Simulation summary

## Pt8Ag (P-31m)
hybrid DFT (HSE06) results
density of states within about 0.2 eV of the Fermi level: 1.002 states/eV per atom

## Ge2Si3C5, sheet
DFT (LDA) results
density of states within about 0.4 eV of the Fermi level: 0.119 states/eV per atom

## Be3ZnCd2Se3Te3 (P31m), (10-10) face, d_slab = 12.2 Å
PBEsol+D3(BJ) results
computed band gap: 1.76 eV

## Nb3WCN3 (P3m1), (11-20) surface, 7.3 Å film
DFT-PBEsol results
surface energy: 3.35 J/m²

## NiCuAl2 (Fm-3m), (110) surface, 6.2 Å film
hybrid DFT (HSE06) results
remark: doubtful
density of states within about 0.2 eV of the Fermi level: 0.322 states/eV per atom

## BaRh2In9 (P6/mmm), Hg on the In site (HgIn) (10-fold site), 1 in every 18 substituted
DFT (LDA) results
density of states within about 0.4 eV of the Fermi level: 0.301 states/eV per atom

## Mg2CdZnTe4 (R3m), neutral Te-on-Cd antisite defect (TeCd), 32-atom simulation cell, with respect to the elemental phases
AM05 results
remark: doubtful: it includes the strain energy of another functional's geometry
formation energy: 2.28 eV

## IrBiSb (P21/c)
DFT (r2SCAN) results
formation energy: -0.26 eV per atom

## Pd3CuZn (Cmcm), (001) face, d_slab = 8.1 Å
hybrid DFT (HSE06) results
work function: 4.79 eV

## zinc-blende GaAs, Cu on the Ga site (CuGa), 1 in every 16 substituted
hybrid DFT (HSE06) results
computed widest gap near the Fermi level: 1.121 eV
computed gap between filled and empty levels: 0.000 eV
experimental value: undoped GaAs (F-43m): band gap 1.43 eV (bulk)

## YCr2O6 (P-31m)
DFT (LDA) results
density of states within about 0.2 eV of the Fermi level: 0.369 states/eV per atom
spin polarisation near the Fermi level: 100 %
largest spin moment on one atom: 1.687 μB

## V5Se4 (I4/m), Ru substituting for V (12-fold site), 1 in 15
DFT (r2SCAN) results
density of states within about 0.4 eV of the Fermi level: 0.737 states/eV per atom

## Ba4SrIn6 (P-6m2), neutral N interstitial (N_i), 33 atoms per supercell
rMS-RPBEl results
density of states within about 0.4 eV of the Fermi level: 0.625 states/eV per atom

## K2NiF6 (Fm-3m), (110) face, d_slab = 5.7 Å
r2SCAN+rVV10 results
ionization energy: 8.56 eV

## NaCu4Se4 (P-3m1)
PET-OMat-S (machine-learned potential) results
elastic constant C11: 82.14 GPa
elastic constant C12: 48.47 GPa
elastic constant C13: 12.42 GPa
elastic constant C33: 76.71 GPa
elastic constant C44: -28.51 GPa
highest zone-centre vibration of the computed cell: 227.0 cm⁻¹

## HfGeO4 (P4/nbm)
HLE16 results
computed band gap: 4.22 eV